Computed values

Compound	Space group	Method	Work function [eV]
Ir2V (1 1 2) surface	I41/amd, tetragonal	r2SCAN meta-GGA	4.59
ErPd3Zn2 (01-12) surface	P-3m1, trigonal	r2SCAN meta-GGA	4.09